First-principles data

| Formula | Space group | Method | Equilibrium crystal shape (ECS) flatness | Wulff-shape surface energy Σγ_hkl A<sub>hkl</sub>/ΣA_hkl [J/m²] |
|---|---|---|---|---|
| Zn<sub>3</sub>BeS<sub>4</sub> | R3m | r2SCAN+rVV10 | 1 | 0.66 |